Computed values

At the DFT-r2SCAN level, Ti10Hg7N6 (P63/mmc) shows a net spin moment of 0.00 μ_B/atom.
At the r2SCAN+rVV10 level, Li3Ga2O3(BO3) (Cmc21, No. 36) shows a mean atomic volume of 10.0 Å³/atom.
At the r2SCAN+U+rVV10 level, MoSiO5 (P2/c, No. 13) shows a mean atomic volume of 11.8 Å³/atom.
At the DFT-r2SCAN level, Y3In2Al3O12 (Ia-3d) shows a ρ of 5.31 g/cm3, a decomposition energy (negative if stable) of 7 meV/atom and a cohesive energy (E_coh) of 6.29 eV/atom.